Computed values

## Cd₄ZnSTe₄ [R3m, no. 160], under biaxial strain of -1.5% in the (112̄0) plane, other dimensions fixed
HSE results
lowest optical phonon at the zone centre (negative if imaginary): 21.94 cm⁻¹

## CoNi₂Cu [P4/mmm, no. 123]
optPBE-vdW results
lowest optical phonon at the zone centre (negative if imaginary): 136.9 cm⁻¹

## ordered In₀.₂₅Ga₀.₇₅P [Pmm2, no. 25]
r²SCAN results
lowest optical phonon at the zone centre (negative if imaginary): 75.21 cm⁻¹
mean lattice thermal conductivity at 300 K: 48.73 W/(m K)
mean lattice thermal conductivity at 300 K with a single isotope of each element: 50.83 W/(m K)

## GaSb₃SeTe₅ [Pm, no. 6]
rVV10 results
lowest optical phonon at the zone centre (negative if imaginary): 21.34 cm⁻¹

## Hf₂PtSe₃Te₃ [Cm, no. 8], under uniaxial strain of -3% in the [010] direction
rVV10 results
lowest optical phonon at the zone centre (negative if imaginary): 40.21 cm⁻¹

## CrSbF6 [R-3]
PBEsol+U results
lowest optical phonon at the zone centre (negative if imaginary): 122.6 cm⁻¹

## GaAl₅P₆ [C222, no. 21]
r²SCAN results
lowest optical phonon at the zone centre (negative if imaginary): 120.2 cm⁻¹
mean lattice thermal conductivity at 300 K: 47.73 W/(m K)
mean lattice thermal conductivity at 300 K with a single isotope of each element: 48.69 W/(m K)

## LaAuGa₆ [P4/mmm, no. 123], under 20 GPa
PET-OMAD-S (machine-learned potential) results
lowest optical phonon at the zone centre (negative if imaginary): 25.27 cm⁻¹